{"compound": "Ru", "space_group": "No. 194", "system": "free-standing (0001) slab, 1.07 nm thick,, 5 atomic layers thick, top surface covered by an ordered hydrogen overlayer at 7.9 atoms nm⁻², T = 300 K, current ∥ [1-100]", "method": "r2SCAN", "remark": "not checked against measurements", "ballistic conductance normalised to width [G₀/nm]": 22.3, "ballistic conductance normalised to cross-sectional area [×10¹⁵ S/m²]": 1.62, "specific ballistic conductance (G/A) divided by its bulk value": 1.15, "conductivity relative to bulk at the same constant relaxation time": 0.846, "ballistic conductance ratio G/G_clean (same crystallographic direction)": 0.933}
{"compound": "C in an interstitial site at the commensurate Al3Sc(111)/TaN(0001) interface, TaN in the WC-type structure with Ta termination", "system": "one solute atom per 0.87 nm², with TaN strained -1.6% and -1.6% to fit a 1:4 surface-cell match at 0° rotation", "method": "PBEsol", "remark": "the same calculation in r2SCAN missed its lab check; an idealized interface, with no sites tried inside the TaN; a lower, rearranged form isn't counted; the conductor would break within itself first", "Rice-Wang strengthening energy per solute atom (positive = strengthening, negative = embrittling), solute remaining on the Al3Sc surface [eV]": 0.09}
{"compound": "zirconium-doped wurtzite Al0.75Sc0.25N (6.25% of the cation sites) with 2.08% compensating cation vacancies", "system": "(0001) film, -3% biaxial strain, one Al32Sc12Zr3N48 SQS", "method": "HSE06 on r²SCAN+rVV10 geometries", "remark": "this method missed its lab check", "theoretical electronic band gap (counting any defect levels) [eV]": 3.4}
{"compound": "amorphous In2O3", "system": "metal with a share of the trapped electrons at an O vacancy (charge 0)", "method": "r²SCAN ΔSCF", "remark": "not checked against measurements; a learned potential made the glass; most sites may ionize in a larger cell; some sites aren't minima in HSE06; some sites include a lasting rearrangement of the glass", "site-averaged In 3d CLS in 5-fold oxygen coordination (6 sites, site BE minus mean In BE in the defect-free film) [eV]": -0.19}
{"compound": "the gas-phase dissociative ionization e⁻ + HfCp2H → HfCpH + Cp⁺ + 2 e⁻", "method": "PBE0-D3(BJ)//ωB97X-D3(BJ)", "remark": "not checked against measurements; a ground state's spin is unsure; a structure keeps a stray imaginary mode", "0 K thermochemical limit for the reaction [eV]": 13.11}
{"compound": "baddeleyite (ZrO2)", "system": "rhenium atom occupying a zirconium lattice site, ground-state configuration in each charge state", "method": "DD-r²SCAN", "remark": "not checked against measurements", "trace of the relaxation volume tensor for q = +2, E_F at the VBM [Å^3]": -7.0, "relaxation volume in charge state +2 with the Fermi level at the conduction band minimum [Å^3]": -6.4}
{"compound": "SiMe3(NMe2) adsorbed on amorphous SiO2 with 4.1 F per nm²", "system": "non-dissociative adsorption, θ = 0.69 nm⁻²", "method": "RPBE-D3//r²SCAN+rVV10", "remark": "not checked against measurements; one small patch, and a learned potential made the glass; the surface is metastable, as it has a lower form", "binding energy to the surface (negative if bound) [eV]": -0.61}
{"compound": "bare copper(111)", "system": "reaction HfCp(NMe2)3 → C11H22HfN3* + H* (by C-H scission; HfCp(NMe2)3 = (cyclopentadienyl)tris(dimethylamido)hafnium) at a full inhibitor layer of iodoethane (bound by EtI → C2H5* + I*; 2.7 per nm²), less one molecule per cell,, supercell area of 1.48 nm²", "method": "r²SCAN+rVV10", "TS bond length of the reacting C–H pair [angstrom]": 1.78, "TS bond length of the reacting H–Cu pair [angstrom]": 1.78, "TS bond length of the reacting C–Cu pair [angstrom]": 3.03}
{"compound": "the gas-phase dissociation SO(OH)⁺ → SO + OH⁺", "method": "ωB97M-V//ωB97X-D3(BJ)", "remark": "not checked against measurements", "dissociation energy D_0 [eV]": 7.15}
{"compound": "interstitial hydrogen in low-density amorphous InGaZnO4 (5.24 g/cm³)", "system": "N = 168 atoms, sample 6, E_F − E_CBM = 0, with respect to ½H2", "method": "r2SCAN", "remark": "a learned potential made the glass; not checked against measurements", "ΔE_f(q = -1) at the lowest-energy site, with q = -1 limited to the hydride [eV]": 0.37}
{"compound": "B* on Si-terminated CoSi2(111)", "system": "B areal density 2.0 nm⁻², minimum-energy site", "method": "r²SCAN+rVV10 on rescaled rev-vdW-DF2 geometries", "remark": "the same calculation in rev-vdW-DF2 missed its lab check on pure metals; the thin clean slab is slightly more stable with its upper planes slid", "adsorption energy for BH3(g) + * → B* + 3/2 H2(g) (negative if exothermic) [eV]": -0.22}
{"compound": "monoclinic HfO2(001) sandwiched between Ti3AlC(001) electrodes", "system": "added O atom (bonded to 1 Al at 1.83 Å and 4 Ti at 2.03 to 2.06 Å; 4.1 Å into the electrode from the electrode's outer plane) at interstitial O (4.1 Å into the electrode from the electrode's outer plane) in a stack", "method": "r2SCAN", "remark": "one small model of the interface; the stack's own moments are left out", "ground-state atoms-in-molecules (AIM) charge on O [e]": -1.63}